Simulation summary

Task: estimate the rev-vdW-DF2 result for 4-layer MoS2 with AbA CaC AcA CaC stacking (site order: bottom to top, uppercase = anion) (remark: not checked against measurements).
Answer: atom-averaged electrostatic potential of layer 2 minus that of layer 1 (counting from the bottom) 69.9 mV, atom-averaged electrostatic potential of layer 3 minus that of layer 2 (counting from the bottom) -0.3 mV and atom-averaged electrostatic potential of layer 4 minus that of layer 3 (counting from the bottom) -8.7 mV